DFT results

1. TaNbO₅ (P2₁/m): PBE0@PBE computed direct gap Eg,dir 5.318 eV
2. Ga3AlAs4 (I-42m), +1.5% biaxial strain in the (100) plane, other dimensions held: r²SCAN (remark: without LO-TO splitting) maximum zone-center phonon frequency (no LO-TO splitting) 349 cm^-1
3. MgPb₂S₂Se (P3m1): WC electron effective mass m* 0.52 m_e
4. Al₄PAs₃ (Cm): GGA-PBE (remark: doubtful) electron effective mass m* 0.32 m_e